Compound & Space group & System & Method & Remark & Result \\
\hline
hexagonal molybdenum monocarbide & P-6m2, hexagonal & Bi diffusion via vacancies, substitutional on the Mo site, paired with V_Mo & r2SCAN & not checked against measurements; activation energies built on it missed their lab check & migration barrier in all three dimensions 3.63 eV; E_saddle,max (solute hops) − E_min (solute–vacancy pair) 1.42 eV \\
cubic rhodium aluminide & Pm-3m, cubic & vanadium diffusion via vacancies, substitutional on the Rh site, paired with V_Rh & optB86b-vdW on r²SCAN geometries & not checked against measurements; an upper bound; activation energies built on it missed their lab check & migration barrier in all three dimensions 3.38 eV; E_saddle,max (solute hops) − E_min (solute–vacancy pair) 3.15 eV \\
diffusion of the pair of substitutional Al and a vacancy on Ti sites along the Σ3 (111)[1-10] symmetric tilt grain boundary in rock-salt TiN & - & - & r2SCAN & not checked against measurements & E_m along [1-10] 3.93 eV; E_m along [11-2] 3.93 eV; lowest activation energy for migration along the boundary minus that in the bulk 0.12 eV; migration barrier in the easiest direction minus the bulk's, plus the segregation energy 0.19 eV \\
hexagonal vanadium aluminum carbide & P63/mmc, hexagonal & Cd diffusion via vacancies, substitutional on the Al site, paired with V_Al & optB86b-vdW on r²SCAN geometries & not checked against measurements; activation energies built on it missed their lab check & migration barrier within the (001) plane 0.74 eV; E_saddle,max (solute hops) − E_min (solute–vacancy pair) 0.61 eV \\
BN & F-43m & He migration by the interstitial mechanism, path: the lowest for long-range travel, charge 0 & HSE06 & not checked against measurements & diffusion energy barrier 2.45 eV; volume of migration, defined as +∂E_m/∂p 1.5 Å3; biaxial strain sensitivity of the activation energy for migration, (001) plane, tension positive -59 meV/%; min. dE_m/dε over orientations (uniaxial stress ∥ [110], tensile ε > 0) -100 meV/%; highest change in migration barrier per unit tensile strain over all orientations, uniaxial stress along [110] 40 meV/% \\
NbN & P-6m2 & Au migration by the vacancy mechanism, on Nb's site, paired with a vacancy of Nb & RPBE on r²SCAN geometries & not checked against measurements; activation energies built on it missed their lab check & migration barrier within the (001) plane 2.51 eV; upper bound on the 3D migration barrier 3.33 eV; E_saddle,max (solute hops) − E_min (solute–vacancy pair) 1.66 eV \\
tetragonal Ru2Al3 & I4/mmm, tetragonal & Mn diffusion via vacancies, substitutional on the Al site, paired with V_Al & optB86b-vdW on r²SCAN geometries & not checked against measurements; an upper bound; activation energies built on it missed their lab check & migration barrier within the (001) plane 0.77 eV; upper bound on the 3D migration barrier 3.18 eV; E_saddle,max (solute hops) − E_min (solute–vacancy pair) 0.55 eV \\
ZrC & Fm-3m & Au migration by the vacancy mechanism, on C's site, paired with a vacancy of C & PBEsol on r²SCAN geometries & not checked against measurements; activation energies built on it missed their lab check & migration barrier in all three dimensions 3.38 eV; E_saddle,max (solute hops) − E_min (solute–vacancy pair) 2.27 eV \\